With r2SCAN+U, we obtain for Ag3Ni2RhO6 (C2/m) a magnetisation of 0.16 T and a spin polarisation at Fermi level of 100 %.

Calculations on Fe5Pd7 (C2/m) with DFT-r2SCAN yield a magnetisation of 1.23 T and a spin polarisation at Fermi level of -61 %.

With r2SCAN+rVV10, we obtain for Pt2VSe6 (P21/m) a magnetisation of 0.062 T and a spin polarisation at Fermi level of 47 %.

With r2SCAN+U, we obtain for AgNiTc2O8 (C2/m) a magnetisation of 0.067 T and a spin polarisation at Fermi level of -100 %.

Calculations on RhPd8Ag2 (C2/m) with DFT-r2SCAN yield a magnetisation of 0.28 T and a spin polarisation at Fermi level of -66 %.

Calculations on U2O2Te (I4/mmm) with DFT-r2SCAN yield a magnetisation of 0.68 T and a spin polarisation at Fermi level of 100 %.

With DFT-r2SCAN, we obtain for V2O2(CN2) (P-3m1) a magnetisation of 0.66 T.

Calculations on AgAl4Te7 (Pmn21) with r2SCAN+rVV10 yield a magnetisation of 0.027 T and a spin polarisation at Fermi level of 1 %.